{"formula": "gaseous SOF3⁻", "case": "singlet, anion of: trifluorooxosulfur", "xc": "ωB97X-D3(BJ)", "widest F–S–O angle [°]": 106}